crystal; space group; theory; result
SrAl₂Ge₂O₈; P-3, #147; SevenNet-l3i5 (machine-learned potential); "isotropic shear modulus μ (Hill approximation) 34.58 GPa; Hill-averaged Young's modulus 90.79 GPa; C11 147.5 GPa; C12 70.65 GPa; C13 45.66 GPa; C33 118.7 GPa"
Mo₄Cu; I4/m, #87; DFT (PBEsol); "isotropic shear modulus μ (Hill approximation) 67.70 GPa; Hill-averaged Young's modulus 186.1 GPa; C11 356.1 GPa; C12 168.2 GPa; C13 202.8 GPa; C33 362.1 GPa"
Y2ZrRh3; P-3m1; PET-OMat-S (machine-learned potential); "isotropic shear modulus μ (Hill approximation) 35.58 GPa; Hill-averaged Young's modulus 97.22 GPa; C11 174.6 GPa; C12 101.8 GPa; C13 94.72 GPa; C33 159.0 GPa"
ZrTi₂AlIn₂; I4/mmm, #139; PET-OMat-S (machine-learned potential); "isotropic shear modulus μ (Hill approximation) 50.07 GPa; Hill-averaged Young's modulus 127.4 GPa; C11 136.5 GPa; C12 81.74 GPa; C13 65.78 GPa; C33 138.9 GPa"
Zn₂SnS₄; I-42m, #121; PET-OMat-S (machine-learned potential); "isotropic shear modulus μ (Hill approximation) 22.01 GPa; Hill-averaged Young's modulus 54.66 GPa; C11 50.93 GPa; C12 23.17 GPa; C13 28.29 GPa; C33 57.72 GPa"
InGa₅BSb₇; R3m, #160; PET-OMat-S+D3(BJ) (machine-learned potential); "isotropic shear modulus μ (Hill approximation) 26.54 GPa; Hill-averaged Young's modulus 67.96 GPa; C11 88.67 GPa; C12 32.69 GPa; C13 29.04 GPa; C33 105.8 GPa"
K₂H₂Se; C2/c, #15; DFT (PBEsol); "isotropic shear modulus μ (Hill approximation) 7.06 GPa; Hill-averaged Young's modulus 18.77 GPa; Hill-averaged Poisson ratio 0.329; polycrystalline longitudinal sound velocity 3.383 km s⁻¹; transverse sound velocity vt of the polycrystalline aggregate 1.706 km s⁻¹"
Sc₅AlN₆; P2/m, #10; MACE-MPA-0 (machine-learned potential); "isotropic shear modulus μ (Hill approximation) 151.2 GPa; Hill-averaged Young's modulus 365.8 GPa; Hill-averaged Poisson ratio 0.210; polycrystalline longitudinal sound velocity 9.883 km s⁻¹; transverse sound velocity vt of the polycrystalline aggregate 5.988 km s⁻¹; ΘD (elastic) 885.3 K"